DFT results

* Nb4Ru5Zn (P4/mmm), (110) surface, 8.9 Å film: vdW-DF2 E_vac − E_F 4.71 eV
* As2 C2 Hf1 Ti3 (P3m1), (11-20) slab, 8.0 Å thick film: TM E_vac − E_F 4.19 eV
* Co2Ni (I41/amd), (101) surface, 10.3 Å film: EV93 E_vac − E_F 3.97 eV
* C4 Nb1 Ta2 V1 (R3m), (11-20) slab, 4.6 Å thick film: HSE06 hybrid DFT E_vac − E_F 4.06 eV